Computed values

Crystal & Space group & System & Functional & Remark & ΔEf [eV] \\
\hline
triclinic ordered In0.75Ga0.25P0.25As0.75 & No. 1 & neutral arsenic vacancy (next to 4 In), 32-atom cell, from the pure elements & DFT (LDA) & doubtful: it includes the strain energy of another functional's geometry & 2.45 \\
Hf2SSe3 & - & neutral Hf vacancy (site 3 of 3) in a sheet, 36-atom cell, from the pure elements & PET-OMat-S+D3(BJ) (machine-learned potential) & - & 7.09 \\